{"formula": "FeMg2LiTe4", "sg": "I-42m", "xc": "DFT-r2SCAN", "shear modulus [GPa]": 11, "Young's modulus [GPa]": 30}
{"formula": "Mn2SBr2", "sg": "R3m", "xc": "r2SCAN+rVV10", "largest atomic moment [μB]": 4.37, "magnetisation [T]": 0.00, "lead of parallel spins over the best other order [meV per magnetic atom]": -99.6}
{"formula": "Ga3Co7Cr4", "sg": "R-3m", "xc": "DFT-r2SCAN", "formation energy [eV per atom]": 0.0}
{"formula": "Rh2BaGe2As4", "sg": "P21", "xc": "DFT-r2SCAN", "density [g/cm³]": 6.66, "energy above competing phases [meV/atom]": 83, "cohesive energy [eV/atom]": 4.15, "states at Fermi level [per eV per atom]": 0.39}
{"formula": "ScFeSb2O6", "sg": "P1", "xc": "r2SCAN+U+rVV10", "density [g/cm³]": 5.13, "energy above competing phases [meV/atom]": 70}
{"formula": "CoZn3O4", "sg": "P3m1", "xc": "r2SCAN+U", "gain of a spin spiral over the lowest collinear order [meV per magnetic atom]": 2.2, "period of the spin spiral [Å]": 5, "angle from collinear of the spiral's nearest spins that turn [°]": 71, "twist of the spin spiral [° per nm]": 746}
{"formula": "epsilon-iron carbide", "xc": "DFT-r2SCAN", "magnetisation μ0M in r2SCAN [T]": 2.00, "self-consistent anisotropy field in r2SCAN [T]": 1.6, "self-consistent bound on the energy product in r2SCAN [kJ/m³]": 793, "self-consistent magnetic hardness κ in r2SCAN": 0.64}
{"formula": "NiMn2As2", "sg": "P-4m2", "xc": "DFT-r2SCAN", "formation energy [eV per atom]": -0.4}